First-principles data

Formula & Space group & System & Method & Remark & Electron affinity (EA) [eV] & measured \\
\hline
tetragonal SrCaTi2O6 & No. 121 & (100) face, 10.8 Å thick film & DFT-PBEsol & - & 3.68 & - \\
tetragonal Ca3BN3 & No. 123 & (110) face, 7.6 Å thick film & DFT-PBE & - & 2.07 & - \\
As4Te3Se3 & - & sheet & RPBE+D3 & doubtful & 3.51 & - \\
β-Si3N4 & No. 176 & (0001) face, 4.4 Å thick film & DFT (LDA) & - & 4.81 & Si3N4 (amorphous): electron affinity = 2 eV \\
rutile-type SiO2 & - & (001) face, 4.0 Å thick film & revPBE & - & 4.85 & SiO2 (phase not stated): electron affinity = 0.9 eV \\
rhombohedral WSSe & No. 160 & isolated sheet, 1L nanosheet & DFT-PBE & doubtful & 3.20 & - \\
Ga6TeSe2S3 & - & isolated sheet & DFT-PBE & doubtful & 4.29 & - \\
NaBiSSe & R3m & (11-20) surface, 6.1 Å film & DFT-PBEsol & - & 3.96 & - \\
cubic CaCl2 & No. 225 & (110) face, 11.7 Å thick film & r²SCAN+D3(BJ) & - & 1.46 & - \\
LiGaO2 & P4/mmm & (110) surface, 8.5 Å film & HSE06@PBE & - & 4.84 & - \\
orthorhombic BN & No. 42 & isolated sheet, 1L nanosheet & TPSS & - & 0.98 & BN (cubic, F-43m): electron affinity = -0.3 eV \\
SnTiO4 & I41md & (110) surface, 4.7 Å film & DFT-PBE & - & 5.52 & - \\
monoclinic YNbO4 & No. 13 & (001) face, 7.9 Å thick film & DFT-PBE & - & 3.48 & - \\
LaScAl2O6 & Imm2 & (100) surface, 10.7 Å film & DFT-PBE & doubtful: the cells may differ in a second way, such as a distortion that only some of them made, so their differences needn't come from the stated change & 2.09 & - \\
t-HfO2 & - & (100) face, 5.3 Å thick film & DFT-PBE & - & 1.95 & HfO2 (phase not stated): electron affinity = 2.7 eV \\
tetragonal SrCaSbI & No. 123 & (110) face, 16.5 Å thick film & PBE+D4 & - & 3.18 & - \\